PBEsol run on cubic europium monotelluride (EuTe) (space group Fm-3m), (001)-oriented surface, film thickness 12.7 Å finished: surface energy σ = 0.41 J/m2
r²SCAN+D4 run on hexagonal cadmium(II) telluride (space group P6_3mc), (11-20)-oriented surface, film thickness 9.2 Å (remark: doubtful: it includes the strain energy of another functional's geometry) finished: surface energy σ = 0.31 J/m2